DFT results

* Si: silicon with 2 Al and 1 P added, and 4 Si removed, in charge state −2, structure 9933d4: PBEsol E − E_start 0.31 eV
* HfO2: polar orthorhombic HfO2 with 1 Si added, and 1 Hf and 2 O removed, in charge state +2, structure 56247e: PBEsol E − E_start -0.34 eV
* GaN: GaN with 3 N removed, in charge state +2, structure f772fb: PBEsol E − E_start -0.28 eV
* SiC: 4H-SiC with 3 Si added and 2 C removed, structure bea9c8: r²SCAN E − E_start -2.06 eV